Computed values

We ran HISS+SOC on a (11-20)-oriented Ba₃Se₂Po surface (P-3m1) (slab thickness = 9.5 Å) and found that its calculated band gap is 2.08 eV.

When a substitutional Cl impurity at the C site in niobium gallium carbide MAX phase (P6₃/mmc) (sublattice concentration 1/8) is calculated with HSE06, the substitution energy is 4.42 eV.

When a (10-11)-oriented VNi₆Ge₆ surface (P6/mmm) (slab thickness = 11.3 Å) is calculated with r2SCAN+rVV10, the work function is 4.91 eV.

When a substitutional N impurity at the C site in Si₃C (P-6m2) (sublattice concentration 1/8) is calculated with BEEF-vdW (remark: doubtful), the density of states within about 0.4 eV of the Fermi level is 0.162 states/eV per atom.